Q: What does DFT (r2SCAN) give for V2Pd8Pt (C2/m)?
A: The density of states at the Fermi energy including spin-orbit interaction is 0.76 per eV per atom.

Q: What does r2SCAN+rVV10 give for TaHS (P-3m1)?
A: The density of states at the Fermi energy including spin-orbit interaction is 0.12 per eV per atom and the E_coh (SOC) is 5.19 eV/atom.

Q: What does DFT (r2SCAN) give for tetragonal BaMg2PtGe (I4mm, no. 107)?
A: The density of states at the Fermi energy including spin-orbit interaction is 0.40 per eV per atom.

Q: What does DFT (r2SCAN) give for Y3Au2In2 (Cmmm)?
A: The density of states at the Fermi energy including spin-orbit interaction is 0.56 per eV per atom.

Q: What does DFT (r2SCAN) give for tetragonal PdAuSn4 (P4/mmm, no. 123)?
A: The density of states at the Fermi energy including spin-orbit interaction is 0.39 per eV per atom.

Task: estimate the DFT (r2SCAN) result for monoclinic YAu6Sn (C2/m, no. 12).
Answer: density of states at the Fermi energy including spin-orbit interaction 0.24 per eV per atom

Q: What does DFT (r2SCAN) give for monoclinic Sr5PtAg (P21/m, no. 11)?
A: The density of states at the Fermi energy including spin-orbit interaction is 0.72 per eV per atom.

Task: estimate the DFT (r2SCAN) result for rhombohedral ZrTa2Ir2Ga2 (R-3m, no. 166).
Answer: density of states at the Fermi energy including spin-orbit interaction 0.18 per eV per atom